DFT results

1. SrLaNiRuO6 (space group Pc): r²SCAN net moment 0.00 μB per atom